First-principles data

Sc16Pt48B (space group #225), treated as non-magnetic by r²SCAN => density 16.48 g/cm³, cohesive energy 6.40 eV/atom, states at Fermi level 0.634 per eV per atom
HfBeGe (space group #194) by r²SCAN => density 9.85 g/cm³, energy above competing phases 7 meV/atom, cohesive energy 5.26 eV/atom, states at Fermi level 0.11 per eV per atom
Nb7Cu3Pb4 (space group #71) by r2SCAN+U => density 9.64 g/cm³, states at Fermi level 0.73 per eV per atom
LiCdAlTe3 (space group #20) by r2SCAN+rVV10 => density 4.70 g/cm³, cohesive energy 3.09 eV/atom
Cd15ZnSe16S16 (space group #1) by r²SCAN => density 5.36 g/cm³, energy above competing phases 85 meV/atom, cohesive energy 2.65 eV/atom
Lu12AlZr10O38(PO4) (space group #8) by r²SCAN => density 6.18 g/cm³, cohesive energy 7.17 eV/atom
vanadia (V2O5) (space group #62) by r²SCAN => density 3.35 g/cm³, energy above competing phases 24 meV/atom, cohesive energy 5.82 eV/atom; vs observed: V2O5 (Pmmn): density 3.357 g/cm³, cohesive energy 5.56 eV per atom
CaIrGe3 (space group #107) by r²SCAN => density 7.67 g/cm³, energy above competing phases 1 meV/atom, cohesive energy 4.70 eV/atom, states at Fermi level 0.32 per eV per atom